According to DFT-LDA, the point defect Mg(Zn) in ZnMoO4 (zinc molybdenum oxide) in P2/c, #13 (substitution level 1/8) (remark: doubtful: it includes the strain energy of another functional's geometry) has a ΔE_sub of -2.93 eV.

According to HSE06 hybrid DFT, the point defect Hf(Lu) in Lu4NiGa12 in Im-3m, #229 (substitution level 1/8) (remark: doubtful) has a ΔE_sub of 0.91 eV.

At the PET-OMat-S+D3(BJ) (machine-learned potential) level, the point defect Zr(Sc) (site 2 of 2) in Y3Sc2In3N8 in Cm, #8 (substitution level 1/4) shows a ΔE_sub of -0.04 eV.

According to r²SCAN+SOC, the point defect Mo(Nb) in MgNbPd6 in P4/mmm, #123 (substitution level 1/4) (remark: doubtful: it includes the strain energy of another functional's geometry) has a ΔE_sub of 1.75 eV.

According to r²SCAN+D3(BJ), the point defect O(S) in 1T-niobium(IV) sulfide (substitution level 1/18) has a ΔE_sub of -1.76 eV.

According to r2SCAN meta-GGA, Te substituting for Se (6-fold site) in Ba3MgY3Se8 in R-3m (1 in 16) has a ΔE_sub of 1.19 eV.

At the HSE06 hybrid DFT level, the point defect Sn(Al) in GaAl2C in P6_3/mmc, #194 (substitution level 1/36) (remark: doubtful) shows a ΔE_sub of 1.91 eV.

According to r2SCAN meta-GGA, the point defect Cd(In) in Ca2Au3InAl4 in P-4m2, #115 (substitution level 1/4) has a ΔE_sub of 0.22 eV.

At the r2SCAN meta-GGA level, the point defect Cl(Se) (site 1 of 6) in Cs2ZnP2Se6 in P-1, #2 (substitution level 1/24) (remark: doubtful: it includes the strain energy of another functional's geometry) shows a ΔE_sub of -0.28 eV.

At the GGA-PBEsol level, the point defect Ga(Al) (site 4 of 5) in La2AgAl7 in P4mm, #99 (substitution level 1/28) shows a ΔE_sub of -0.19 eV.

At the rVV10 level, the point defect Ca(Ta) (13-fold site) in Ta2Se in P4/nmm, #129 (substitution level 1/16) shows a ΔE_sub of -0.61 eV.

According to r²SCAN+rVV10, the point defect In(V) (6-fold site) in Mo2V2STe7 in P3m1, #156 (substitution level 1/6) (remark: doubtful: it includes the strain energy of another functional's geometry) has a ΔE_sub of 2.15 eV.

At the PET-OMat-S (machine-learned potential) level, Ce substituting for Y in 2H-YCuO2 in P63/mmc (1 in 8) shows a ΔE_sub of 0.41 eV.

According to PET-OMat-S (machine-learned potential), Ag substituting for Y in YB4 in P4/mbm (1 in 8) has a ΔE_sub of 4.46 eV.

According to GGA-PBEsol, the point defect Lu(Y) in Y3Sc2Sb3 in P6_3/mcm, #193 (substitution level 1/12) has a ΔE_sub of 0.28 eV.

According to r2SCAN meta-GGA, Te substituting for Ti in 1T-TiSe2 in P-3m1 (1 in 9) (remark: doubtful: it includes the strain energy of another functional's geometry) has a ΔE_sub of 4.32 eV.